{"formula": "BaSiN₂(010) covered by cubic ZnS(110)", "xc": "r2SCAN+rVV10 with HSE06 band edges", "valence-band edge of ZnS above that of BaSiN₂ [eV]": -2.95, "conduction-band edge of ZnS above that of BaSiN₂ [eV]": -3.68}
{"formula": "P63mc CdS(10-10) on Pm-3m BaZrO3(100)", "xc": "r2SCAN+rVV10 with HSE06 band edges", "valence-band edge of CdS above that of BaZrO₃ [eV]": 0.629, "conduction-band edge of CdS above that of BaZrO₃ [eV]": -1.86}